First-principles data

Cu3Al (space group P4/mmm) was studied in PBE+D3(BJ), where its density of states within about 0.4 eV of the Fermi level equals 0.292 states/eV per atom.
VW2NbS8 (vanadium tungsten niobium sulfide) (space group Pmm2) was studied in revTPSS (remark: doubtful: the average over energy may be far from the value at the Fermi level itself, and can even change the other way), where its density of states within about 0.4 eV of the Fermi level equals 0.424 states/eV per atom.
Within PBEsol, a neutral Nb vacancy in fluorite-type NbH2 (space group Fm-3m) (24-atom cell) is found to have a density of states within about 0.4 eV of the Fermi level of 0.393 states/eV per atom.
CuSn3O4 (copper tin oxide) (space group P4mm) was studied in LDA (remark: doubtful), where its density of states within about 0.4 eV of the Fermi level equals 0.191 states/eV per atom.
Within PBE+D3, a neutral vacancy on the aluminum sublattice (4-fold site) in a sheet of CuAl2S4 (copper aluminum sulfide) (28-atom cell) (remark: doubtful) is found to have a density of states within about 0.4 eV of the Fermi level of 0.556 states/eV per atom.
A neutral vacancy on the titanium sublattice in TaTiCN (space group R3m) (28-atom cell) was studied in PBE, where its density of states within about 0.4 eV of the Fermi level equals 0.263 states/eV per atom.
Within r2SCAN, cadmium replacing tin (site 2 of 2) in Ni3Cu3Sn2 intermetallic (space group Pm) (12.5% Cd) is found to have a density of states within about 0.4 eV of the Fermi level of 0.503 states/eV per atom.
Within LDA, Fe3CoNi2Sn6 intermetallic (space group Cmmm) is found to have a density of states within about 0.4 eV of the Fermi level of 0.825 states/eV per atom, a spin polarisation near the Fermi level of -21.53 % and a largest spin moment on one atom of 1.835 μB.
A neutral vacancy on the germanium sublattice (site 2 of 6) in Ge3Si2C (space group Cm) (36-atom cell) was studied in PBEsol, where its density of states within about 0.4 eV of the Fermi level equals 0.154 states/eV per atom.
A neutral cobalt self-interstitial in Ti3Co20B6 (titanium cobalt boride) (space group Fm-3m) (29-atom cell) was studied in AM05, where its density of states within about 0.4 eV of the Fermi level equals 1.111 states/eV per atom, its spin polarisation near the Fermi level equals -46.96 %, its net spin moment of the cell equals 16.36 μB and its largest spin moment on one atom equals 1.460 μB.
A two-dimensional structure of Sn3HfTe4S4 was studied in PBEsol, where its density of states within about 0.4 eV of the Fermi level equals 0.209 states/eV per atom.
Chlorine replacing oxygen in CuBa2O2Se (space group P4/mmm) (1 in 8) was studied in PBE (remark: doubtful), where its density of states within about 0.4 eV of the Fermi level equals 0.174 states/eV per atom.
N substituting for O in InCu3O2 (space group R-3m) (1 in 8) was studied in PBEsol, where its density of states within about 0.4 eV of the Fermi level equals 0.181 states/eV per atom.
Within r2SCAN+rVV10, a substitutional selenium atom in P (space group Cmce) (1 in 24) is found to have a density of states within about 0.4 eV of the Fermi level of 0.156 states/eV per atom.
Ga3NPAs (space group P3m1) was studied in PBE+D3(BJ), where its density of states within about 0.4 eV of the Fermi level equals 0.081 states/eV per atom.
Within PBE, Cd substituting for Zn in hcp Zn (space group P63/mmc) (2.78% Cd) is found to have a density of states within about 0.4 eV of the Fermi level of 0.204 states/eV per atom.